Computed values

formula; symmetry; case; theory; remark; ε(0/-) − E_v [eV]; E_c − ε(0/-) [eV]
KInBr4; Pnna; Ni on In's site; hybrid DFT (HSE06); further charges may be stable; 1.71; 2.39